compound  case  method  remark  mean reaction energy (from zero up to this coverage) [eV]
GaAs(110) + 4.4 O/nm² (adsorbed on the bare surface)  reaction H2O(g) → O(surface) + H2(g), 1.35 nm² surface cell  r²SCAN+rVV10  this method missed its lab check on metals; a rebuilt layer, which a real surface needn't reach  -0.11